{"formula": "21R-SiC", "case": "[1-100] axis strained uniaxially by +0.75%", "xc": "PBEsol", "calculated bandgap energy [eV]": 1.7, "expt.": "unstrained SiC (21R, R3m): band gap = 2.86 eV (exciton energy gap, at 4.2 or 6 K)"}
{"formula": "ordered RuBr1.5I1.5", "sg": "Amm2", "case": "-1.2% isotropic strain within the (100) plane", "xc": "rev-vdW-DF2", "calculated bandgap energy [eV]": 0.0}